formula & symmetry & functional & result \\
\hline
RhBi & Pnma & DFT-r2SCAN & magnetic moment per atom 0.0 μB/atom \\
Ag2ZnI4 & I-42m & DFT-r2SCAN & volume per atom 37 Å^3/atom \\